First-principles data

[DFT (PBEsol)] InScO3 [R3c]: volume = 12.2 Å³ per atom
[DFT (PBEsol)] rock salt ZrN [#225], ε_[001] = -0.75%, uniaxial: lowest optical phonon at the zone centre (negative if imaginary) = 497.1 cm⁻¹
[DFT (PBEsol)] magnesium indium arsenide (Mg₂In₃As₃) [#99]: volume = 21.6 Å³ per atom
[DFT (PBE)] Hf4CNS2 [P312]: density = 11.39 g/cm³, mean distance to the nearest neighbour = 2.366 Å, lattice constant a = 5.819 Å, lattice constant c = 11.99 Å